Within CCSD(T)//ωB97X-D3(BJ), the electron-induced heterolytic dissociation GaF₃(C₂H₄) → GaF₃⁻ + C₂H₄⁺ in the gas phase (remark: not checked against measurements) is found to have a thermochemical threshold E_th(0 K) of 9.38 eV.

Within BEEF-vdW on rescaled rev-vdW-DF2 geometries, Ta substituting for one Si atom at a depth of 4.4 Å in Co/Si-terminated CoSi(100) (remark: the same calculation in rev-vdW-DF2 missed its lab check on pure metals; the clean slab may be magnetic) is found to have an energy to replace one silicon atom with tantalum using the elemental solids as reservoirs of 1.31 eV.

the gas-phase ion-pair formation e⁻ + SnCp → Sn⁺ + Cp⁻ + e⁻ was studied in PBE0-D3(BJ)//ωB97X-D3(BJ) (remark: not checked against measurements), where its thermochemical threshold E_th(0 K) equals 7.82 eV.

A substitutional Li dopant in fcc cobalt metal was studied in DFT-PBEsol (remark: the same calculation in RPBE missed its lab check), where its relaxation volume equals 0.2 Å³, its slope of the defect formation energy versus biaxial strain in the (111) plane (tensile positive) equals -5 meV/% and its dE_f/dε (uniaxial stress ∥ [100], tensile ε > 0) equals -1 meV/%.

Co substituting for Si at the coincidence interface of B20 CoSi(001) with TiN(001) (Γ = 1/0.77 nm⁻² (antisite atoms), 4:9 surface-cell registry, azimuthal rotation 0°, TiN strained -2.4% and -2.4%) was studied in DFT (r2SCAN) (remark: not checked against measurements; an idealized interface, with no sites tried inside the TiN; the host has moments that may be an artifact; the interface was relaxed in a higher electronic state), where its lowest segregation energy, referenced to a substitutional site in bulk CoSi (negative values favour segregation) equals -1.03 eV.

Substitutional N solute on the Si site at a coherent (111) twin boundary in cubic elemental silicon (space group Fd-3m, no. 227) (+1 charge state, referenced to the corresponding site in the bulk) was studied in r2SCAN (VASP) (remark: not checked against measurements), where its site energy ΔE in a hexagonal (ABA) stacking environment, 1.2 Å from the central plane of the planar defect equals 0.018 eV, its relative energy of the site with local cubic stacking at a distance of 2.0 Å from the middle of the fault equals 0.000 eV, its relative energy of the site with local cubic stacking at a distance of 4.3 Å from the middle of the fault equals 0.027 eV, its relative energy of the site with local cubic stacking at a distance of 5.1 Å from the middle of the fault equals -0.001 eV and its relative energy of the site with local cubic stacking at a distance of 7.5 Å from the middle of the fault equals 0.005 eV.

Within DFT (r2SCAN), polar orthorhombic (Pca21) ZrO2 with Ge on 6.25% of the cation sites ((001) film at -3% biaxial strain, one quasi-random Zr30Ge2O64 cell, lowest unconstrained path found for polarization reversal in 32 formula units) (remark: not checked against measurements; the path passes a structure below both polar states) is found to have a ferroelectric switching barrier of 7.8 meV per formula unit.

Within r2SCAN+rVV10, a slab model of the orthorhombic Pca21 Hf₀.₅Zr₀.₅O₂ (100) surface (free-standing, 4 cation layers) (clean slab, polar axis along c, alternating Hf/Zr layers, in-plane lattice constants optimized, areas and face polarity labels taken from the as-cut slab) (remark: not checked against measurements; the film left that phase as it relaxed, and what it became depends on the search) is found to have a bond length averaged over cation layer 1 counting inward from the face toward which the polarization points of 2.066 Å, a bond length averaged over cation layer 2 counting inward from the face toward which the polarization points of 2.117 Å, a bond length averaged over cation layer 3 counting inward from the face toward which the polarization points of 2.117 Å and a bond length averaged over cation layer 4 counting inward from the face toward which the polarization points of 2.066 Å.

Within PBE0-D3(BJ) on r2SCAN+rVV10 geometries, the reaction Si-CH3 + HBr → Si-Br + CH4 of one molecule with one Si-CH3 bond in Si₂₇C₁₈O₄₅H₅₄ model of organosilicate glass (SiCOH) with a methyl-to-silicon ratio of 2:3 (representative scissile bond of 1.84 Å, attacked Si center bearing 3 O and 1 C, departing C bearing 3 H and 1 Si, angled 110°, 112° and 112° from that bond) (remark: the glass is a bond-switching model) is found to have a theoretical HOMO–LUMO gap at Γ of the initial molecule-free cell of 7.97 eV, a theoretical Γ–Γ gap of the periodic cell at the reactant-complex geometry of 7.09 eV, a theoretical supercell bandgap at the Γ point in the transition state of 5.94 eV and a theoretical E_g (supercell, Γ, product state) of 7.68 eV.

Within HSE06 on r2SCAN geometries, an O atom (bonded to 2 Ga and 1 Zn; 2.69 Å from the defect) at interstitial H (charge -1; as a hydroxyl; nearest metals Ga at 2.5 Å, Ga at 2.6 Å, Ga at 2.6 Å, Ga at 2.7 Å and Ga at 2.8 Å) in amorphous Ga-Zn mixed oxide with a molar Ga-to-Zn ratio of 5:1 (remark: such values missed their lab check; a learned potential made the glass; metals trap two of the electrons, and in HSE06 such forms are almost never as stable as charge +1; the sign means little, as η is near 1) is found to have a ¹⁷O quadrupole coupling C_Q (eQV_zz/h) of 4.15 MHz.

Within PBE0-D3(BJ)//ωB97X-D3(BJ), gaseous CFClI2 (name: chlorofluorodiiodomethane) (remark: not checked against measurements) is found to have an ionization energy (adiabatic, cation rearranged) of 9.14 eV, an EA_v of 1.02 eV, an adiabatic EA of 1.85 eV and a vertical electron detachment energy of the anion of 2.73 eV.

the Ge–H bond-breaking reaction between the HF₂⁻ anion and the Ge model cluster Ge(GeH₃)₂F-H with water as solvent (with 3 extra explicit water molecules and 1 M etchant, via an associative route) was studied in LC-ωPBE-D3(BJ)/SMD//B3LYP-D4 (remark: this method missed its lab check), where its Gibbs energy change ΔG for forming the prereaction complex from the separated reactants at 25 °C equals 26.9 kJ/mol, its Gibbs energy of the addition intermediate at 25 °C measured from the isolated reactants equals 25.5 kJ/mol, its G(TS2) − G(separated reactants) for the Ge–H bond-breaking and H-transfer step at 25 °C equals 128.7 kJ/mol and its ΔG of the product complex vs. separated reactants (25 °C) equals 6.8 kJ/mol.

Within rev-vdW-DF2//r2SCAN+rVV10, the etch step (*O)2Si(OH)2 + HI(g) → (*O)2SiI(OH) + H2O(g) (HI replacing OH) on OH-covered SiO₂ (0001) surface (α-quartz model) with 9.7 silanediol-type hydroxyls per nm², counted as OH (cell area 1.44 nm²) (remark: r2SCAN+rVV10 missed its lab check on barriers; a higher saddle may lie on the way; the saddle covers only a later part of the step; the saddle covers only part of the step) is found to have a transition-state energy relative to the adsorbed products of 0.78 eV.

the reaction NH3* + F* → NH2* + HF* on Mo(110) precovered with 7.1 F per nm² (1.12 nm² cell) was studied in rev-vdW-DF2 (remark: this method missed its lab check on clean surfaces' barriers; the layer rearranges into a higher form than its reference, and a lower one may exist; an adsorbed state may be short-lived), where its reverse reaction barrier with respect to separately adsorbed products equals 0.19 eV.

CH₃CF₂⁺ → CH₃CF⁺ + F (gas phase) (parent molecule: 1,1-difluoroethyl radical) was studied in ωB97M-V//ωB97X-D3(BJ) (remark: not checked against measurements), where its dissociation energy (T = 0 K) equals 5.93 eV.

SiCl4 adsorbed on fluorinated rutile GeO2(110), with 5.6 terminal F and 5.6 bridging F per nm² (coverage 0.93 per nm², intact) was studied in r2SCAN+rVV10, where its surface deformation energy equals 0.00 eV, its deformation energy of the adsorbate equals 0.00 eV, its interaction energy of adsorbate and substrate frozen in their adsorbed geometries equals -0.38 eV, its non-local van der Waals contribution to the adsorption energy equals -0.30 eV, its change in vibrational zero-point energy (ZPE) due to adsorption equals 0.01 eV and its maximum adsorbate vibrational wavenumber (harmonic approximation) equals 620 cm⁻¹.